{"compound": "Ni2Si", "space_group": "Pnma", "system": "K on Si's site", "method": "r2SCAN", "QTAIM atomic charge q(K) [e]": 0.50, "local magnetic moment on K [μB]": 0, "defect relaxation volume [Å3]": 14.6, "shortest potassium-nickel distance [Å]": 2.48, "shortest potassium-silicon distance [Å]": 3.09}